First-principles data

In4PSb3 [R3m], -3% biaxial strain in the (0001) plane; HSE06; average DOS within approximately ±0.2 eV of the Fermi level: 0.027 states/eV per atom; E(ε) − E(0): 19.51 meV/atom; half-trace of the in-plane stress tensor (compression negative): -3.317 GPa
SrYAgSe3 [Cmcm]; PBEsol; ⟨ε∞⟩: 7.824; long-wavelength index of refraction (isotropic average): 2.797